| Compound | Symmetry | Case | Functional | Remark | Result |
|---|---|---|---|---|---|
| LaIrIn$_5$ | P4/mmm | r2SCAN-optimized geometry | HSE06 + Boltzmann transport with a constant mean free path | not checked against measurements | orbital MR (B ⊥ I, Bλ = 100 T nm, three-axis average) 2.2 %; orbital MR (B ⊥ I, Bλ = 1000 T nm, three-axis average) 44 %; three-axis-averaged longitudinal orbital magnetoresistance at Bλ = 100 T·nm 0.59 %; three-axis-averaged longitudinal orbital magnetoresistance at Bλ = 1000 T·nm 11 % |
| ferroelectric orthorhombic (Pca2_1) Hf$_{0.25}$Zr$_{0.75}$O$_2$ with 1.56% uncompensated oxygen vacancies (per O site) | - | stress-free, one Zr$_{24}$Hf$_8$O$_{63}$ SQS, homogeneous ferroelectric reversal along the tetragonal-mediated path | LDA | the same calculation in r2SCAN+rVV10 missed its lab check; real films switch at far lower fields | forward intrinsic coercive field (maximum-slope estimate from the switching path) 12.6 MV/cm; intrinsic coercive field from the maximum slope of the switching path, backward 13.0 MV/cm |
| amorphous In-Ga-Zn oxide (In:Ga:Zn = 1:3:2) | - | O atom (bonded to 1 In and 2 Ga; 2.93 Å from the defect) at interstitial H (charge +1; as a hydroxyl; nearest metals Ga at 2.4 Å, Zn at 2.5 Å, Ga at 2.9 Å, In at 3.0 Å and In at 3.0 Å) | HSE06 on r2SCAN geometries | such values missed their lab check; a learned potential made the glass | C_Q (e²qQ/h) of ¹⁷O 5.67 MHz |
| O at an interstitial site in amorphous InGaZnO$_4$ formed by cooling at 270 K/ps | - | at a site where it rests at charge 0 as a peroxide ion, with O bonded to Ga at 1.90 Å, Ga at 2.04 Å, and O bonded to In at 2.31 Å, Zn at 2.31 Å, In at 2.63 Å | r2SCAN | a learned potential made the glass; not checked against measurements, and a related check on crystals missed; the RPA puts such levels lower in energy; one site in one model | (0/-2) CTL below the CBM 0.75 eV |
| OH-terminated amorphous SiO$_2$ (4.1 OH nm⁻²) | - | inhibitor layer of hexanethiol (bound by HexSH + OH* → C6H13S* + H2O), 1.45 nm² supercell | r2SCAN+rVV10 | this method missed its lab check on layers' densities and losses; one patch of a glass that a learned potential made; the full layer is unfavourable at 200 °C and 100 Pa; the slab has a lower form; this layer may not form | maximum coverage before sites run out or added molecules gain over 0.7 eV less than the first 3.4 molecules per nm² |
| the gas-phase ion-pair formation e⁻ + NbO(OMe)2 → NbO(OMe)⁺ + OCH3⁻ + e⁻ | - | - | CCSD(T)//ωB97X-D3(BJ) | not checked against measurements; some of this molecule's thresholds have a large triples correction | thermochemical threshold at 0 K 10.37 eV |
| the aqueous cleavage of the Si-Cl bond of SiCl2(OH)-Cl by water (helped by HF) | - | 3 further explicit waters, etchant at 1 mol/L, associative path | LC-ωPBE-D3(BJ)/SMD//B3LYP-D4 | this method missed its lab check | ΔG$_{RC}$ relative to isolated reactants (T = 25 °C) 26.8 kJ mol⁻¹; free energy of TS1 (Si–O formation with H transfer) relative to the isolated reactants at 25 °C 51.9 kJ mol⁻¹; G$_{rel}$ of the 1st intermediate (adduct, T = 25 °C, referenced to separated reactants) 33.6 kJ mol⁻¹; ΔG(TS2, 2 H transfers) vs. separated reactants at 25 °C 35.9 kJ mol⁻¹; relative free energy at 25 °C of the adduct formed as the second intermediate, with the sum of the isolated reactants set to zero 19.0 kJ mol⁻¹; ΔG‡ for Si-Cl cleavage with H transfer via TS3 measured from the separated reactants at 25 °C 31.7 kJ mol⁻¹ |
| gas-phase reaction GaH2(iBu) → GaH3 + Me2C=CH2 | - | - | ωB97M(2)//PBE0-D3(BJ) | not checked against measurements | ΔH_298K for the reaction 96.0 kJ mol⁻¹ |